Simulation summary

Q: What does HSE06 on r2SCAN geometries give for an In atom (neighbours O at 2.01, 2.06, 2.07 and 2.13 Å; nearest metal In at 3.18 Å; 3.41 Å from the defect) at an O vacancy (charge +1; the missing O was bonded to 1 In, 1 Ga and 1 Zn; nearest metals In at 2.3 Å, Zn at 2.3 Å, Ga at 2.6 Å, Zn at 3.2 Å and Zn at 3.4 Å) in low-density a-InGaZnO$_4$ model with ρ = 5.53 g·cm⁻³ (remark: a learned potential made the glass; it may ionize in a larger cell)?
A: The s-projected atomic spin population (PAW sphere) is 0.005 electrons, the on-site p spin magnetisation within the PAW radius is 0.000 electrons and the l = 2 spin population in the atom's PAW augmentation sphere is -0.001 electrons.